Simulation summary

With r²SCAN on r²SCAN+rVV10 geometries, we obtain for an N atom (in C4H13N2Si; bonded to 2 C and Si) of reacted SiH(NMe2)3 (split into C4H13N2Si (on Ga and N) and C2H6N (on Ga)) on pristine GaN (10-10) facet (areal coverage of 1.01 per square nanometer) (remark: other products may be lower) a ground-state partial charge on N from Bader analysis of -1.57 e, a Bader charge on core-ionised N, counting the hole's positive charge of -1.34 e and an extra electrons in the adsorbate's Bader volumes with the core hole relative to the ground state (overestimate of charge transfer) of 0.18.